We ran DFT (r2SCAN) on V2AgO6 (P-1) and found that its effective mass of electrons is 2.10 m_0.
When Pd3RhBa2As4 (P-4m2) is calculated with DFT (r2SCAN), the average Bader volume of Ba is 24.2 Å3, the average Bader volume of Rh is 20.0 Å3, the average Bader volume of Pd is 19.7 Å3 and the average Bader volume of As is 20.6 Å3.
When Al3AsTe3 (Cm) is calculated with hybrid DFT (HSE06), the theoretical bandgap energy is 1.20 eV.
We ran r2SCAN+rVV10 on UHg3F6 (P-31m) and found that its absorptive part of the interband relative permittivity at 0.5 eV is 0.36, its absorptive part of the interband relative permittivity at 0.75 eV is 0.14, its absorptive part of the interband relative permittivity at 1 eV is 0.28, its absorptive part of the interband relative permittivity at 1.25 eV is 1.1, its absorptive part of the interband relative permittivity at 1.5 eV is 1.2 and its absorptive part of the interband relative permittivity at 2 eV is 0.65.
When ThBaTl2S4 (P2/m) is calculated with r2SCAN+rVV10, the V/N is 30.0 A^3/atom.
We ran r2SCAN+rVV10 on La6PSe3S2 (C2/m) and found that its lightness in the CIE L*a*b* color space is 44, its redness (a*) is 15, its CIELAB b* is -11 and its C* is 19.
When Bi2S6O21 (P-1) is calculated with r2SCAN+rVV10, the O 2p orbital occupancy per atom is 4.8 and the band center ε_2p − E_VBM of occupied O states is -3.01 eV.
We ran r2SCAN + spin-orbit coupling on RhCrCl6 (C2) and found that its MAE density is 0.013 MJ/m³, its MAE is 0.014 meV per magnetic atom and its spin contribution to the magnetization is 0.20 T.
When Pt3Mo (P4/mmm) is calculated with DFT (r2SCAN), the bulk resistivity times mean free path along the axis where the product is largest is 12.0 ×10⁻¹⁶ Ω m².
When NiOTe (P4/nmm) is calculated with DFT (r2SCAN), the density of states at the Fermi level with spin-orbit coupling is 0.26 per eV per atom.
We ran DFT (r2SCAN) on VCrB (Pnma) and found that its DOS at EF is 0.42 per eV per atom.
When InTlNa2S4 (P2/m) is calculated with DFT (r2SCAN), the formation energy from the elements is -0.89 eV atom⁻¹.